Simulation summary

## MgSnF4 (P-1)
r²SCAN results
elastic constant C44: 31.0 GPa
elastic constant C55: 41.2 GPa
elastic constant C66: 39.6 GPa
elastic constant C14: -6.7 GPa
elastic constant C15: 8.1 GPa
elastic constant C16: -4.8 GPa

## Ba3Ir2NbO9 (P63/mmc)
r²SCAN results
elastic constant C11: 246 GPa
elastic constant C12: 99.2 GPa
elastic constant C13: 110 GPa
elastic constant C33: 266 GPa
elastic constant C44: 58.6 GPa

## Pd6AuSb (P-6m2)
r²SCAN results
elastic constant C11: 226 GPa
elastic constant C12: 160 GPa
elastic constant C13: 126 GPa
elastic constant C33: 258 GPa
elastic constant C44: 27.1 GPa

## MgNiSi2 (P21/m)
r²SCAN results
elastic constant C46: 2.4 GPa

## Rh2Pd4Pt5 (C2/m)
r²SCAN results
elastic constant C46: 3.8 GPa

## BaLaMg4 (F-43m)
r²SCAN results
elastic constant C11: 49.8 GPa
elastic constant C12: 19.3 GPa
elastic constant C44: 18.7 GPa

## Sn6Sb2AsTe3 (C2/m)
r2SCAN+rVV10 results
elastic constant C46: 12.4 GPa

## C10H18AgN3O6 (P-1)
r2SCAN+rVV10 results
elastic constant C45: 2.6 GPa
elastic constant C46: 2.1 GPa
elastic constant C56: 4.4 GPa

## Sr2GdO4 (Pbam)
r²SCAN results
elastic constant C11: 197 GPa
elastic constant C12: 64.5 GPa
elastic constant C13: 61.9 GPa
elastic constant C22: 118 GPa
elastic constant C23: 75.9 GPa
elastic constant C33: 183 GPa

## MnScGaS4 (Pnma)
r²SCAN results
elastic constant C11: 108 GPa
elastic constant C12: 46.8 GPa
elastic constant C13: 48.0 GPa
elastic constant C22: 110 GPa
elastic constant C23: 47.6 GPa
elastic constant C33: 146 GPa

## Cr3N2 (R-3c)
r²SCAN results
elastic constant C11: 318 GPa
elastic constant C12: 85.8 GPa
elastic constant C13: 120 GPa
elastic constant C33: 363 GPa
elastic constant C44: 121 GPa
elastic constant C14: -5.2 GPa

## Mo2NiRh (Pmmn)
r²SCAN results
elastic constant C44: 80.4 GPa
elastic constant C55: 129 GPa
elastic constant C66: 105 GPa

## Sc6Ir2O (P21/c)
r²SCAN results
elastic constant C11: 167 GPa
elastic constant C12: 80.8 GPa
elastic constant C13: 92.5 GPa
elastic constant C22: 113 GPa
elastic constant C23: 71.1 GPa
elastic constant C33: 126 GPa

## Mg2Pt3Cu (Cmmm)
r²SCAN results
elastic constant C11: 232 GPa
elastic constant C12: 127 GPa
elastic constant C13: 136 GPa
elastic constant C22: 241 GPa
elastic constant C23: 130 GPa
elastic constant C33: 191 GPa

## Sr2CuN2 (I4/mmm)
r²SCAN results
elastic constant C11: 111 GPa
elastic constant C12: 59.3 GPa
elastic constant C13: 40.9 GPa
elastic constant C33: 180 GPa
elastic constant C44: 26.9 GPa
elastic constant C66: 51.6 GPa

## Ba2MgIn2 (C2/m)
r²SCAN results
elastic constant C44: 16.6 GPa
elastic constant C55: 10.0 GPa
elastic constant C66: 15.3 GPa
elastic constant C15: 0.7 GPa
elastic constant C25: -2.3 GPa
elastic constant C35: 6.6 GPa